Computed values

IrCu2Al9 intermetallic (P4/mmm) | r2SCAN meta-GGA | density of states within about 0.4 eV of the Fermi level 0.317 states/eV per atom
Sc3C2Sb (P63/mmc), neutral Sb vacancy, 36-atom cell | MS-B86bl (remark: doubtful: the average over energy may be far from the value at the Fermi level itself, and can even change the other way) | density of states within about 0.4 eV of the Fermi level 0.505 states/eV per atom
Y2ScAu2 intermetallic (P4/mbm), neutral O in an interstitial position, 30-atom cell | r2SCAN meta-GGA | density of states within about 0.4 eV of the Fermi level 0.992 states/eV per atom
LaPt4CuGa2 (R-3m), Zn substituting for Ga, 12.5% Zn | SG4 | density of states within about 0.4 eV of the Fermi level 0.433 states/eV per atom
Ag6InAl intermetallic (R-3) | r2SCAN+SOC | density of states within about 0.4 eV of the Fermi level 0.264 states/eV per atom
MnCoNi6 intermetallic (C2/m), neutral Ni vacancy (next to 1 Co, 3 Mn and 8 Ni), 32-atom cell | DFT (PBEsol) | density of states within about 0.4 eV of the Fermi level 1.333 states/eV per atom | spin polarisation near the Fermi level -37.94 % | net spin moment of the cell 33.66 μB | largest spin moment on one atom 3.205 μB
MgScPtAu intermetallic (F-43m) | DFT-LDA | density of states within about 0.4 eV of the Fermi level 0.508 states/eV per atom
Sr3ZrAl2O9 (strontium zirconium aluminum oxide) (P-3m1), neutral O vacancy (next to 1 Al and 1 Zr), 45-atom cell | r2SCAN+rVV10 | density of states within about 0.4 eV of the Fermi level 0.431 states/eV per atom